DFT results

## Fe3Ni3Pt (No. 107)
DFT-PBEsol results
density of states within about 0.4 eV of the Fermi level: 1.057 states/eV per atom
spin polarisation near the Fermi level: -46.19 %
largest spin moment on one atom: 2.813 μB